crystal, symmetry, system, functional, result
Cu2SnSb, R-3m, on the lattice of Au2SnSb, DFT (PBEsol), mean distance to the nearest neighbour 2.789 Å; mean distance from the Cu site to its 6 nearest neighbours 2.827 Å
tetragonal AgCu2SbSe4, I-42m, in the unit cell of AgCu2PSe4, DFT (r2SCAN), mean distance to the nearest neighbour 2.380 Å; mean distance from the Sb site to its 4 nearest neighbours 2.505 Å
CdSnPSb, I212121, on the lattice of CdSnAsSb, DFT (r2SCAN), mean distance to the nearest neighbour 2.685 Å; mean distance from the P site to its 4 nearest neighbours 2.646 Å
tetragonal Pb4CGe3, P-4m2, "+3% (001) biaxial strain, out-of-plane dimension fixed", DFT (r2SCAN), mean distance to the nearest neighbour 2.660 Å; shortest distance from C to its first shell of neighbours 2.505 Å; longest distance from C to its first shell of neighbours 2.505 Å